First-principles data

## Ti₃HfS₄O₄ in Cmmm, No. 65
DFT (PBE) results
formation energy: -2.05 eV per atom

## Sb₄Se₅S, 2D slab
MACE-MPA-0 (machine-learned potential) results
formation energy: -0.24 eV per atom

## Ga₂InAs₂Sb in P3m1, No. 156
PET-OMAD-S (machine-learned potential) results
formation energy: -0.19 eV per atom

## V3CN2 in P-3m1
DFT-LDA results
remark: doubtful: it includes the strain energy of another functional's geometry
formation energy: -1.14 eV per atom

## Ti₂Zr₂Te₅Se₃, 2D slab
DFT (PBE) results
formation energy: -0.93 eV per atom

## NiRuMo in C2/m, No. 12
MACE-MPA-0 (machine-learned potential) results
formation energy: 0.04 eV per atom

## SiGeO₄ in P2₁, No. 4
DFT (PBE) results
formation energy: -2.15 eV per atom

## Mo₃SeS₅ in Cm, No. 8, 2D slab, 1 layer
vdW-DF-cx results
remark: doubtful: it includes the strain energy of another functional's geometry
formation energy: -0.93 eV per atom

## GaIn₄AlSe₆, 2D slab
PBE+D3 results
remark: doubtful: it includes the strain energy of another functional's geometry
formation energy: -0.52 eV per atom

## Sc2Ga3AlN6 in P3m1
DFT (PBEsol) results
formation energy: -0.98 eV per atom

## W2MoSi6 in C222
optB88-vdW results
remark: doubtful: it includes the strain energy of another functional's geometry
formation energy: -0.17 eV per atom

## tetragonal yttrium orthophosphate
DFT (PBE) results
remark: doubtful: it includes the strain energy of another functional's geometry
formation energy: -3.02 eV per atom

## yttrium monochloride in R-3m, No. 166, 2D slab, 1 layer
rev-vdW-DF2 results
formation energy: -1.56 eV per atom

## BiSbS₃ in Cm, No. 8, 2D slab, 1 layer
PET-OMat-S (machine-learned potential) results
remark: doubtful: it includes the strain energy of another functional's geometry
formation energy: -0.25 eV per atom

## Ni2CuSn in Ama2
r2SCAN+rVV10 results
remark: doubtful: it includes the strain energy of another functional's geometry
formation energy: -0.11 eV per atom

## ScInGa2Al4O12 in P1
revPBE results
remark: doubtful: it includes the strain energy of another functional's geometry
formation energy: -2.36 eV per atom